DFT results

When triclinic Fe1 Li4 N2 (space group P-1) is calculated with r2SCAN meta-GGA, the effective electron mass along a direction 15° from [010] is 1.1 m0, the electron m* at 13° relative to [10−1] is 2.6 m0 and the electron m* at 19° relative to [111] is 2.8 m0.

We ran r2SCAN+rVV10 on triclinic Ag2 Ca1 F6 (space group P-1) and found that its electron m* at 16° relative to [11−1] is 21 m0 and its me* (20° from a*) is 30 m0.

We ran r2SCAN+U+rVV10 on orthorhombic Br2 I2 K2 Ni1 (space group Fmmm) and found that its me* along a is 33 m0.

We ran r2SCAN+U on monoclinic Ba2 F14 Fe2 Zn1 (space group Pc) and found that its effective electron mass along a* is 13 m0.

We ran r2SCAN meta-GGA on rhombohedral Ba2 O6 Ta1 Yb1 (space group R-3) and found that its electron mass m* in the basal (ab) plane is 14 m0 and its c-axis electron effective mass is 11 m0.

When KLiBiF6 (space group P-31c) is calculated with r2SCAN meta-GGA, the electron mass m* in the basal (ab) plane is 7.2 m0 and the c-axis electron effective mass is 19 m0.

When monoclinic Cu1 F6 K1 Li1 (space group C2/m) is calculated with r2SCAN meta-GGA, the me* along a is 1.2 m0 and the effective electron mass along c* is 38 m0.

We ran r2SCAN meta-GGA on NaCu2(SeO4)2(OH)2 (space group C2/m) and found that its electron effective mass along the b axis is 1.6 m0 and its electron m* at 5° relative to [101] is 33 m0.

We ran r2SCAN meta-GGA on monoclinic Ca3 N1 S1 (space group C2/c) and found that its electron m* at 20° relative to [101] is 1.8 m0, its electron effective mass along the b axis is 2.8 m0 and its electron m* at 16° relative to [10−1] is 3.0 m0.